r2SCAN on r2SCAN+rVV10 geometries gives a C atom (in C4H13N2OSn; bonded to 3 H and N; one of 4 alike) of the adsorbed product of the step O-Sn(NMe2)3* + H2O → O-Sn(NMe2)2(OH)* + HNMe2 (earlier: Sn(NMe2)4 binds at O-H and loses NMe2 as HNMe2) on α-cristobalite SiO2(101) with 4.9 Q³ silanols/nm² (coverage 0.61 per nm²) (remark: the product may have lower forms) a Bader atomic charge q(C) in the electronic ground state of 0.29 e, an atoms-in-molecules (AIM) charge on C with the core vacancy present and its charge counted of -0.76 e, a Bader electron gain ΔN of the adsorbate in response to core ionization (overestimates the transferred charge) of 0.10 and a spread of the C 1s initial-state shifts across like atoms (highest minus lowest) of 0.24 eV.